Calculated properties

Q: What does HSE06+BSE give for Ca2 Nb2 O7 (C2/m)?
A: The E$_{B}$ of the lowest-lying direct exciton is 1.552 eV, the energy of the lowest optically active exciton is 4.336 eV and the n$_{BSE}$(589 nm) is 1.979.
In experiments on Ca2 Nb2 O7 (phase not stated), the refractive index is 2.17 (single crystal, greatest principal value).